With PBE0, we obtain for ScGe2SbS5 [P3m1] a theoretical smallest direct gap of 1.819 eV.